With DFT-PBEsol, we obtain for a substitutional I impurity at the Br site (I_Br) in Cs2PbGeBr6 (space group I4/mmm, tetragonal) (substitution level 1/18) an energy of substitution of 0.46 eV.

Calculations on a substitutional Y impurity at the Sc site (Y_Sc) in a sheet of ScSe2 (substitution level 1/12) with HISS yield a calculated largest gap near E_F of 3.045 eV and a calculated energy of the lowest unoccupied state relative to the highest occupied state of 3.045 eV.

Calculations on the (110) surface of TiNb (space group Pm-3m, cubic) (18.2 Å slab) with DFT-HSE06 yield a density of electronic states g(E) within roughly 0.2 eV on either side of the Fermi level of 1.364 states/eV per atom.

With DFT (LDA), we obtain for Si4CSnGe2 (space group Cm) a density of electronic states g(E) within roughly 0.4 eV on either side of the Fermi level of 0.176 states/eV per atom.

Calculations on the (11-20) surface of HfTa3C2As2 (space group P3m1, trigonal) (5.0 Å slab) with DFT-HSE06 yield a calculated E_g of 0.00 eV.

Calculations on a (001) film of Zr2C (about 9 Å thick, with Ti for the outermost Zr) with DFT-HSE06 yield a calculated E_g of 0.00 eV.

Calculations on Sn4Cd2Te3S3 (space group Amm2, orthorhombic) with DFT-PBEsol yield a density of electronic states g(E) within roughly 0.4 eV on either side of the Fermi level of 0.205 states/eV per atom.

With DFT-r2SCAN, we obtain for a neutral Sb vacancy in Ni9Si2Sb (space group P4/mmm) (48-atom cell, from the pure elements) a defect formation energy of 1.91 eV.

With r2SCAN+rVV10, we obtain for a neutral missing Pd atom (V_Pd) (site 2 of 5) in CrPd14Te (space group P4/mmm, tetragonal) (32-atom supercell, referenced to the pure elements) a defect formation energy of 1.37 eV.

Calculations on the (101) surface of Sr2Ag (space group I4/mcm, tetragonal) (10.5 Å slab) with HSE12s (remark: doubtful: it includes the strain energy of another functional's geometry) yield an E_surf of 0.41 J m-2.

With DFT-PBEsol, we obtain for the neutral N interstitial (N_i) in MoCo3Si4 (space group R3, rhombohedral) (32-atom supercell) a density of electronic states g(E) within roughly 0.4 eV on either side of the Fermi level of 0.698 states/eV per atom.

Calculations on PtPd5Cu6 (space group C2/m, monoclinic) with DFT-HSE06 yield a density of electronic states g(E) within roughly 0.4 eV on either side of the Fermi level of 0.515 states/eV per atom.

With N12, we obtain for BaCu2InSe4 (space group I-42m) a density of electronic states g(E) within roughly 0.4 eV on either side of the Fermi level of 0.323 states/eV per atom.

With rev-vdW-DF2, we obtain for a substitutional I impurity at the Te site (I_Te) (site 2 of 2) in mitrofanovite Pt3Te4 (substitution level 1/16) a density of electronic states g(E) within roughly 0.4 eV on either side of the Fermi level of 0.349 states/eV per atom.

Calculations on Cu at a substitutional site (Cu_Pd) in palladium (space group Fm-3m, cubic) (substitution level 1/27) with SevenNet-0 (machine-learned potential) yield an energy of substitution of -0.21 eV.

With DFT-r2SCAN, we obtain for the (010) surface of CsCNSe (space group Pnma, orthorhombic) (12.7 Å slab) a calculated E_g of 4.27 eV.

With DFT-r2SCAN, we obtain for the (10-10) surface of Ag5Al (space group P-62m) (17.1 Å film) a nearest-neighbor distance averaged over all atoms of 2.792 Å, a film thickness (nucleus to nucleus) of 15.76 Å and a shortest interatomic distance of 2.712 Å.

With DFT-r2SCAN, we obtain for a substitutional Cs impurity at the Fr site (Cs_Fr) (next to 3 Cl and 3 H) in Fr3HCl2 (space group P-3m1, trigonal) (substitution level 1/12) an energy of substitution of -0.14 eV.

Experiment gives PbTe (cubic, Fm-3m) an electron affinity of 4.6 eV (298 K). Calculations on the (11-20) surface of lead telluride (space group P63/mmc, hexagonal) (13.5 Å slab) with SCAN+rVV10 yield a conduction band minimum below the vacuum level of 3.98 eV.

With r2SCAN+SOC, we obtain for neutral Ta on the Mo site (Ta_Mo) in TaMoS2Se2 (space group Pmc21, orthorhombic) (24-atom supercell) a density of electronic states g(E) within roughly 0.4 eV on either side of the Fermi level of 0.480 states/eV per atom.

With DFT-PBEsol, we obtain for Cu2La2O2SSe (space group P4mm, tetragonal) a hole conductivity effective mass (directional harmonic mean) of 0.619 m_0.

Calculations on the (11-20) surface of Ru5RhPt2 (space group P3m1, trigonal) (6.8 Å slab) with DFT-HSE06 yield a calculated E_g of 0.00 eV.

Calculations on Cr4Ru8Be3Sn (space group Pm-3m) with DFT-PBEsol yield a mean atomic volume of 12.4 A^3/atom.

Calculations on a neutral missing S atom (V_S) (next to 1 Mo and 2 W) in W2TiMoS8 (space group Pmm2, orthorhombic) (24-atom supercell) with r2SCAN+D3(BJ) yield a density of electronic states g(E) within roughly 0.4 eV on either side of the Fermi level of 0.302 states/eV per atom.

Calculations on HfTiAu2 (space group C2/m, monoclinic) with PBEsol+SOC yield a net magnetization of 0.35 Bohr magnetons per atom.

With optB86b-vdW, we obtain for a neutral missing vanadium atom (Va_V) in HfVCo4 (space group F-43m, cubic) (24-atom supercell) (remark: doubtful: the run may have ended in a false, metastable or unconverged electronic or spin state) a density of electronic states g(E) within roughly 0.4 eV on either side of the Fermi level of 1.555 states/eV per atom, a spin polarization near E_F of -1.17 %, a net magnetic moment of the simulation cell (spin only) of 0.442 μ_B and a max. atomic spin moment m_s of 0.087 μ_B.

With DFT-PBEsol, we obtain for Cd2MgZnSTe3 (space group Cm) a mean atomic volume of 29.9 A^3/atom.

Calculations on NaLiMnI2Br2 (space group C2) with DFT (LDA) yield a calculated E_g of 1.87 eV.

With N12, we obtain for MgZnGe4O10 (space group C2) a ΔH_mix relative to MgGe2O5 (C2/c) and ZnGe2O5 (C2/c) of 0.112 meV atom⁻¹.

Calculations on the (100) surface of PdAgF4 (space group C2/m, monoclinic) (14.3 Å slab) with DFT-PBEsol yield an electron work function of 6.42 eV.

With DFT-r2SCAN, we obtain for a neutral missing Ti atom (V_Ti) (12-fold site) in Ti6CuGa2 (space group P-62m, hexagonal) (27-atom supercell) an average outward movement of the atoms coordinating the defect site of -0.050 Å and a maximum host-atom displacement Δr_max of 0.332 Å.

Calculations on NiAs-type aluminum phosphide with HISS yield a density of electronic states g(E) within roughly 0.4 eV on either side of the Fermi level of 0.089 states/eV per atom.